[r2SCAN meta-GGA] AsCu2PSc4Se4 (C222, No. 21): volume = 25.2 Å3/atom
[DFT (PBEsol)] H7SrTa (P21/m, No. 11), at 12 GPa: volume = 7.9 Å3/atom
[r2SCAN+rVV10] Ge2Pt3Si2Zr (Pm, No. 6): volume = 16.7 Å3/atom
[SevenNet-0+D3(BJ) (machine-learned potential)] ordered Sr0.5Ca0.5AgO2 (P-1, No. 2): volume = 14.3 Å3/atom
[HSE12s] In2OSr6 (Fm-3m, No. 225), +1% uniaxial strain along [111]: volume = 34.5 Å3/atom
[DFT (PBEsol)] CoPt2Si4W2 (P3m1, No. 156): volume = 15.6 Å3/atom
[PET-OMat-S (machine-learned potential)] TaMnIr2 (Pmmm), +1.5% biaxial strain in the (001) plane (remark: not the ground state): volume = 14.9 Å3/atom
[PET-OMat-S (machine-learned potential)] GdInNi4 (F-43m, No. 216): volume = 14.7 Å3/atom
[PBEsol+D3] AsGaIn5P5 (P3m1, No. 156): volume = 24.5 Å3/atom
[BLYP] Al2Au5Ca2 (P4/mmm, No. 123), -0.5% biaxial strain in the (100) plane: volume = 22.4 Å3/atom
[rVV10] CS2 (Pbcn, No. 60): volume = 25.1 Å3/atom
[r2SCAN meta-GGA] FeGe3Ir4Sr2 (P-4m2, No. 115), +0.75% uniaxial strain along [110]: volume = 18.7 Å3/atom